First-principles data

1. Zn2Eu3Sb4 in C2/m, monoclinic: r2SCAN+rVV10 modulus of elasticity in shear 29 GPa, Young's modulus (Y) 71 GPa